PBE gives Zr₂CrB₂ (space group P4/mbm) (remark: not the ground state; without LO-TO splitting) a maximum zone-center phonon frequency (no LO-TO splitting) of 660 cm-1. PBEsol predicts that Ti₃VO₈ (space group C2/m) (-1.5% [010] uniaxial strain) has a net magnetic moment μ of 0.08 μ_B/atom. MACE-MPA-0 (machine-learned potential) predicts that AgSbSeTe (space group P3m1) (+1% biaxial strain in the (0001) plane) (remark: without LO-TO splitting) has a maximum zone-center phonon frequency (no LO-TO splitting) of 137 cm-1. HSE06@PBE gives AlSb (space group F-43m) (+3% biaxial strain in the (111) plane) a computed energy band gap of 1.17 eV. Measurements on unstrained AlSb (cubic, F-43m) find a band gap of 1.62 eV (298 K).